HSE06 hybrid DFT predicts that a (1 0 0)-oriented LuCuO$_{3}$ surface (Pnma, orthorhombic) (slab thickness = 12.2 Å) has a calculated smallest direct gap of 1.812 eV.
r2SCAN+rVV10 predicts that a nanosheet of InSiS$_{3}$ (C2/m, monoclinic) (number of layers: 1) has a calculated smallest direct gap of 1.944 eV.
DFT (PBEsol) predicts that the (11-20) surface of YH2Cl (P6/mmm) (11.4 Å film) has a calculated smallest direct gap of 1.032 eV.
r2SCAN meta-GGA predicts that a (1 0 0)-oriented GaO surface (Immm, orthorhombic) (slab thickness = 9.8 Å) has a calculated smallest direct gap of 1.283 eV.
DFT-LDA gives BeZn$_{2}$Te$_{3}$ (Imm2, orthorhombic) a calculated smallest direct gap of 1.644 eV.
r2SCAN meta-GGA gives a (11-20)-oriented InAlAs$_{2}$ surface (P3m1, trigonal) (slab thickness = 16.6 Å) a calculated smallest direct gap of 1.381 eV.
DFT (PBEsol) predicts that a (1 1 0)-oriented IrInO$_{4}$ surface (I4$_{1}$md, tetragonal) (slab thickness = 9.3 Å) (remark: doubtful: the gap is so narrow that the bands may be crossed or inverted) has a calculated smallest direct gap of 0.128 eV.
HSEsol gives Pb$_{4}$SnSe$_{2}$Te$_{3}$ (Cm, monoclinic) a calculated smallest direct gap of 0.817 eV.